Computed values

formula	symmetry	functional	mean interatomic distance between cobalt and its 8 nearest neighbouring atoms [Å]
Ti3MoAlCo	Amm2	r2SCAN meta-GGA	2.691
Al6NiRh2Co3	Immm, no. 71	GGA-PBEsol	2.500